DFT results

ScBeSi2 (No. 139) was studied in DFT-PBEsol, where its density equals 3.22 g/cm³ and its states at Fermi level equals 0.25 per eV per atom.
Li2SeCl6 (No. 1) was studied in r²SCAN+rVV10, where its density equals 2.51 g/cm³ and its cohesive energy equals 2.73 eV/atom.